Q: What does r²SCAN give for CrNb5 (Cmmm, orthorhombic) (at a pressure of 10 GPa)?
A: The maximum first-shell Cr–neighbour separation r_max is 2.806 angstrom and the (V − V0)/V0 is -4.906 %.